DFT results

| compound | functional | remark | standard deviation over samples of the long-range migration barrier from the deepest site (charge +1) [eV] |
|---|---|---|---|
| H interstitial in amorphous In-Ge-O (In:Ge = 5:1) | r2SCAN meta-GGA | a learned potential made the glass; the activation energy is too high, to judge by measurements on In-Ga-Zn oxides | 0.15 |